DFT results

pristine Pt(111), reaction MoO2Cl2 → MoO2Cl* + Cl* at a full inhibitor layer of aniline (bound by aniline → aniline*; 1.8 per nm²), 1.67 nm² surface unit cell, gas-phase pressure of 10 Pa / transition-state theory on rev-vdW-DF2//r2SCAN+rVV10 (remark: not checked against measurements; an unconfirmed saddle; with estimated vibrations) / log10 of the reverse rate constant in s⁻¹ at 400 °C 10.5 / log10 of the site-normalised forward rate (s⁻¹) at 400 °C, reverse step neglected 4.2
gas-phase reaction Si(NMe2)(OH)3 → Si(NMe2)(OH)2 + OH / r2SCAN-D4//PBE0-D3(BJ) (remark: not checked against measurements) / bond dissociation enthalpy at 298 K 536.5 kJ/mol
low quartz (silicon(IV) oxide), substitutional arsenic on the silicon site (As_Si), total magnetization (μB): 1 for q = 0, 0 for q = -1 / HISS (remark: one charge is never the lowest (negative U)) / mass-weighted structural difference ΔQ = (Σ m_i ΔR_i²)^½ between charge states 0 and -1 3.18 amu^½ Å / maximum ionic displacement between the 0 and -1 charge states 0.24 Å
m-hafnium(IV) oxide, substitutional mercury on the hafnium site (Hg_Hf), total magnetization (μB): 1 for q = +1, 0 for q = 0 / DD-r2SCAN (remark: such values missed their lab check) / relaxation energy in charge state +1, from the equilibrium geometry of charge state 0 0.90 eV / HR factor, q = +1, starting at the q = 0 geometry 49 / energy of the effective phonon mode at charge +1, 1D configuration coordinate for the +1/0 transition 13 meV / relaxation energy in charge state 0, from the equilibrium geometry of charge state +1 1.31 eV / HR factor, q = 0, starting at the q = +1 geometry 72 / energy of the effective phonon mode at charge 0, 1D configuration coordinate for the +1/0 transition 15 meV
gas-phase reaction As(iBu)Cl2 → AsCl2 + iBu / ωB97M(2)//PBE0-D3(BJ) / bond dissociation enthalpy at 298 K 267.1 kJ/mol
IrO2 (iridium(IV) oxide) (P42/mnm, No. 136), monocrystalline, zero surface specularity, mean over crystallographic orientations / r2SCAN + a Boltzmann size-effect model (remark: not checked against measurements; its bulk resistivity comes from a calculation that missed its lab check) / resistivity of a 5 nm wide square wire at 295 K 33.2 μΩ-cm / resistivity of a 10 nm wide square wire at 295 K 21.0 μΩ-cm / resistivity of a 20 nm wide square wire at 295 K 14.8 μΩ-cm / resistivity of a 50 nm wide square wire at 295 K 11.1 μΩ-cm
reaction Al(CH3CH(CH2)CH3)2(CH3)* → Al(CH3CH(CH2)CH3)(CH3)* + CH3CH(CH2)CH3* on Al-terminated γ-TiAl(110) / harmonic transition-state theory on RPBE//rev-vdW-DF2 (remark: the reactant is unbound in this method, so this means little) / base-10 logarithm of the forward reaction rate constant in s⁻¹ at 200 °C 12.9 / base-10 logarithm of the forward reaction rate constant in s⁻¹ at 300 °C 13.0 / base-10 logarithm of the forward reaction rate constant in s⁻¹ at 400 °C 13.0
AlH(CH3)2 adsorbed on the Cu-precovered Al-terminated θ-CuAl2(001) surface (21.9 Cu atoms/nm²), supercell area of 1.46 nm² / r2SCAN+rVV10//rev-vdW-DF2 (remark: the same calculation in rev-vdW-DF2 missed its lab check on clean surfaces; the surface itself rearranges; the layer rearranges into a lower form than its reference; it may split as it lands; the layer has a lower arrangement that the search missed; the layer is metastable) / binding energy to the surface (negative if bound) -3.01 eV / change in adsorbate binding energy from the clean surface (positive = weakened, negative = strengthened) -1.30 eV
dissociation of adsorbed H2O into adsorbed OH and H on CH2CHCH2-precovered Mo(110) (2.7 CH2CHCH2 per nm²), supercell area of 1.12 nm² / optB88-vdW//rev-vdW-DF2 (remark: the same calculation in rev-vdW-DF2 missed its lab check on clean surfaces' barriers; any barrier to entering the layer is left out) / E_TS relative to the gas-phase reactant -0.20 eV
pristine Cu(111), tetrakis(dimethylamido)hafnium adsorbed on a full inhibitor layer of hexafluoroacetylacetone (enol) (bound by Hhfac → C5HO2F6* + ½ H2; 2.7 per nm²), less one molecule per cell,, surface cell area 1.48 nm² / r2SCAN+rVV10 (remark: the inhibitors move aside, over an unknown barrier) / shortest adsorbate–surface H–Cu distance (H of the adsorbate, Cu of the surface) 2.16 Å / z-position of the precursor Hf relative to the top heavy atom of the undisturbed layer 0.7 Å / total Bader charge of the adsorbed molecule 0.19 e
YF3(010) slab, reaction Y* + 3 F* + 3 CH4(g) → Y vacancy + Y(CH3)3(g) + 3 HF(g) at a top Y atom (originally bonded to 8 F), 1.66 nm² supercell / rev-vdW-DF2//r2SCAN+rVV10 (remark: r2SCAN+rVV10 missed its lab check on which materials etch) / overall reaction energy per atom removed 13.72 eV
α-trisilicon tetranitride (P31c, No. 159), arsenic in an interstitial position (As_i) / r2SCAN with HSE06 band edges (remark: a lower state may be missing; an unsure finite-size correction; the host's gap may be too narrow) / (3+/2+) level relative to the valence band maximum 0.84 eV / (3+/2+) level's depth below the conduction band minimum 5.29 eV